Simulation summary

| compound | space group | functional | electron effective mass m* [m0] |
|---|---|---|---|
| Na2HgSnSe4 | I-4 | PBEsol | 0.19 |